Simulation summary

the reaction Ir(cod)(Cp)* → Ir(cod)* + (Cp)* on Ir(111) precovered with 5.6 CO per nm² (1.61 nm² cell, cod: 1,5-cyclooctadiene) was studied in harmonic transition-state theory on optB88-vdW//rev-vdW-DF2 (remark: the same calculation in rev-vdW-DF2 missed its lab check on clean surfaces' barriers; the path may rise further; any barrier to entering the layer is left out; only an estimate, as no saddle converged; may be too fast, as any rise to the separated fragments isn't counted), where its log10 of the unblocked reaction probability per gas-surface encounter at 300 °C (no blocking by the layer) equals -0.4.
the bond-breaking step CH3CH2I* → C2H5* + iodine adatom on molybdenum (110) with a preadsorbed N(CH3)2 density of 4.5 nm⁻² (slab area 1.12 × 10⁻¹⁴ cm² per cell) was studied in harmonic transition-state theory on r2SCAN+rVV10//rev-vdW-DF2 (remark: the same calculation in rev-vdW-DF2 missed its lab check on clean surfaces' barriers; the layer rearranges into a higher form than its reference, and a lower one may exist; the barrier may be too low, as DFT didn't follow the whole path; any barrier to entering the layer is left out), where its log10 of the unblocked reaction probability per gas-surface encounter at 300 °C (no blocking by the layer) equals 0.0.
the reaction H2* → 2 H* on Al-terminated γ-TiAl(110) precovered with 10.2 CH3 per nm² (slab area 1.37 × 10⁻¹⁴ cm² per cell) was studied in harmonic transition-state theory on rev-vdW-DF2 (remark: this method missed its lab check on clean surfaces' barriers; the layer has a lower arrangement that the search missed; the surface itself rearranges; counts from the reactant's rearranged layer; may include a further rebuilding of the surface), where its log10 of the unblocked reaction probability per gas-surface encounter at 300 °C (no blocking by the layer) equals -12.3.
Within harmonic transition-state theory on RPBE//rev-vdW-DF2, the formation of HCOO* and H* from HCOOH* on the Rh(111) slab with Cp preadsorbed at a surface density of 1.3 nm⁻² (slab area 1.57 × 10⁻¹⁴ cm² per cell) (remark: any barrier to entering the layer is left out) is found to have a log10 of the unblocked reaction probability per gas-surface encounter at 300 °C (no blocking by the layer) of -6.0.
SiCl3OH(ads) → SiCl3(ads) + OH(ads) on Si-terminated WSi2(112) (tetragonal phase) precovered with 12.9×10¹⁴ O atoms/cm² (slab area 1.24 × 10⁻¹⁴ cm² per cell) was studied in harmonic transition-state theory on optB88-vdW//rev-vdW-DF2 (remark: the same calculation in rev-vdW-DF2 missed its lab check on clean surfaces' barriers; the surface itself rearranges; may include a further rebuilding of the surface; only an estimate, as no saddle converged), where its log10 of the unblocked reaction probability per gas-surface encounter at 300 °C (no blocking by the layer) equals -9.2.
Within harmonic transition-state theory on r2SCAN+rVV10//rev-vdW-DF2, the reaction Si2H6* → 2 SiH3* on Ni-terminated δ-Ni2Si(100) (axes b < a < c) precovered with 2.9 PF3 per nm² (slab area 1.05 × 10⁻¹⁴ cm² per cell) (remark: the same calculation in rev-vdW-DF2 missed its lab check on clean surfaces' barriers; the barrier may be too high, as the path starts above the reactants' lowest state; the saddle has no imaginary mode on a rigid slab; the layer rearranges into a higher form than its reference, and a lower one may exist; the barrier may be too low, as DFT didn't follow the whole path; an earlier saddle may be higher) is found to have a log10 of the unblocked reaction probability per gas-surface encounter at 300 °C (no blocking by the layer) of 0.0.
the reaction Ru(chd)(CO)3* → Ru(CO)3* + chd* on Ru(10-15) precovered with 5.9 NH per nm² (1.69 nm² cell, chd: 1,3-cyclohexadiene) was studied in harmonic transition-state theory on r2SCAN+rVV10//rev-vdW-DF2 (remark: the same calculation in rev-vdW-DF2 missed its lab check on clean surfaces' barriers; the layer rearranges into a higher form than its reference, and a lower one may exist; the search may have missed a lower arrangement of the layer; DFT didn't follow the whole path; may be too fast, as any rise to the separated fragments isn't counted), where its log10 of the unblocked reaction probability per gas-surface encounter at 300 °C (no blocking by the layer) equals 0.0.
Within harmonic transition-state theory on r2SCAN+rVV10//rev-vdW-DF2, the reaction ScCp2Cl* → Sc(cyclo[CCHCHCHCH])CpCl* + H* on Al/Sc-terminated Al3Sc(111) precovered with 2.5 (Cp) per nm² (slab area 2.03 × 10⁻¹⁴ cm² per cell) (remark: the same calculation in rev-vdW-DF2 missed its lab check on clean surfaces' barriers; the surface itself rearranges; any barrier to entering the layer is left out; may be too fast, as any rise to the separated fragments isn't counted) is found to have a log10 of the unblocked reaction probability per gas-surface encounter at 300 °C (no blocking by the layer) of -6.3.
the reaction Al(C2H5)2I* → Al(C2H5)2* + I* on Al-terminated θ-CuAl2(001) was studied in harmonic transition-state theory on RPBE//rev-vdW-DF2, where its log10 of the reaction probability per incident gas molecule at 300 °C equals -2.6.
the reaction SiHCl3* → SiCl3* + H* on Si-terminated CoSi2(111) precovered with 3.4 acac per nm² (1.49 nm² cell, acac: acetylacetonate) was studied in harmonic transition-state theory on r2SCAN+rVV10//rev-vdW-DF2 (remark: the same calculation in rev-vdW-DF2 missed its lab check on clean surfaces' barriers; the layer has a lower arrangement that the search missed; counts from the reactant's rearranged layer; the barrier may be too low, as DFT didn't follow the whole path; a lower path may have been missed; may be too fast, as any rise to the separated fragments isn't counted), where its log10 of the unblocked reaction probability per gas-surface encounter at 300 °C (no blocking by the layer) equals -20.6.
Within harmonic transition-state theory on RPBE//rev-vdW-DF2, the reaction Ru(acac)2(CO)2* → Ru(acac)(CO)2* + acac* on Al-terminated RuAl(100) precovered with 1.9 acac per nm² (1.61 nm² cell, acac: acetylacetonate) (remark: the barrier may be far too high, as the path may not begin at the reactant's lowest pose; any barrier to entering the layer is left out; may be too fast, as any rise to the separated fragments isn't counted) is found to have a log10 of the unblocked reaction probability per gas-surface encounter at 300 °C (no blocking by the layer) of -15.2.
Within harmonic transition-state theory on RPBE//rev-vdW-DF2, the reaction AlCl3* → AlCl2* + Cl* on Al/Ir-terminated IrAl(110) precovered with 7.8 Cl per nm² (slab area 1.02 × 10⁻¹⁴ cm² per cell) (remark: the layer rearranges into a higher form than its reference, and a lower one may exist; only an estimate, as no saddle converged; may be too fast, as any rise to the separated fragments isn't counted) is found to have a log10 of the unblocked reaction probability per gas-surface encounter at 300 °C (no blocking by the layer) of -32.0.
Within harmonic transition-state theory on optB88-vdW//rev-vdW-DF2, the elementary step SiH2I2* → SiH2I* + I* on the Ni/Si-terminated NiSi(111) surface precovered by 1.9 acac nm⁻² (1.54 nm² cell, acac: acetylacetonate) (remark: the same calculation in rev-vdW-DF2 missed its lab check on clean surfaces' barriers; any barrier to entering the layer is left out; no saddle was found on the path) is found to have a log10 of the unblocked reaction probability per gas-surface encounter at 300 °C (no blocking by the layer) of 0.0.
the reaction AlH3(N(CH3)3)* → AlH3* + N(CH3)3* on Al-terminated Al3Ti(110) precovered with 3.6 N(CH3)2 per nm² (slab area 1.4 × 10⁻¹⁴ cm² per cell) was studied in harmonic transition-state theory on r2SCAN+rVV10//rev-vdW-DF2 (remark: the same calculation in rev-vdW-DF2 missed its lab check on clean surfaces' barriers; getting through the layer probably has a higher barrier; no saddle, as the path falls straight to the products; may be too fast, as any rise to the separated fragments isn't counted), where its log10 of the unblocked reaction probability per gas-surface encounter at 300 °C (no blocking by the layer) equals 0.0.
Within harmonic transition-state theory on RPBE//rev-vdW-DF2, the reaction Si3H8* → SiH3SiH2SiH2* + H* on Si-terminated C54-TiSi2(111) precovered with 8.8 Br per nm² (1.36 nm² cell) (remark: the layer has a lower arrangement that the search missed; the surface itself rearranges; counts from the reactant's rearranged layer; the top may be too high, as its layer is in a higher form than the reactant's; the search may have missed a lower arrangement of the layer; may include a further rebuilding of the surface; the layer is metastable) is found to have a log10 of the unblocked reaction probability per gas-surface encounter at 300 °C (no blocking by the layer) of -34.1.
the reaction TaI5* → TaI4* + I* on Al-terminated Al3Ta(110) precovered with 7.2 CH3 per nm² (1.4 nm² cell) was studied in harmonic transition-state theory on optB88-vdW//rev-vdW-DF2 (remark: the same calculation in rev-vdW-DF2 missed its lab check on clean surfaces' barriers; the layer has a lower arrangement that the search missed; the layer rearranges into a higher form than its reference, and a lower one may exist; any barrier to entering the layer is left out; only an estimate, as no saddle converged; may be too fast, as any rise to the separated fragments isn't counted), where its log10 of the unblocked reaction probability per gas-surface encounter at 300 °C (no blocking by the layer) equals -1.1.